Simulation summary

r²SCAN+D3(BJ) run on Ni2AsSe2, sheet finished: heat of formation = -0.27 eV per atom
vdW-DF-cx run on Zr3Ta3Ir2 [#155] (remark: doubtful: it includes the strain energy of another functional's geometry) finished: heat of formation = -0.42 eV per atom
GGA-PBEsol run on MgCu2SnS4 [#111] finished: heat of formation = -0.63 eV per atom
HSE06 run on Sc2Os3Co [#166] finished: heat of formation = -0.39 eV per atom
RPA@PBEsol run on FeNiAu2 [#99] (remark: doubtful: it includes the strain energy of another functional's geometry) finished: heat of formation = 0.03 eV per atom
r²SCAN run on BaCdSb2 [#129] finished: heat of formation = -0.76 eV per atom
PET-OMat-S (machine-learned potential) run on ordered CaMg0.75Cd0.25 [#229] finished: heat of formation = -0.14 eV per atom
MACE-MPA-0 (machine-learned potential) run on CoPtNi [P-6m2] finished: heat of formation = -0.01 eV per atom